1. bare monoclinic-phase HfO2 (001) substrate, surface O atom (bonded to Hf, and to W of the adsorbate; 1.1 Å above the adsorbate-free surface's top heavy atom) beside intact adsorbed WF6, coverage = 0.95/nm2: r2SCAN on r2SCAN+rVV10 geometries (remark: the surface is metastable, as it has a lower form; at best metastable, as a reacted form is lower; a bond of the surface opens; less sure, as electrons probably drifted into a level that the hole pulls down) Bader charge on O in the core-hole state, including the charge of the hole -0.56 e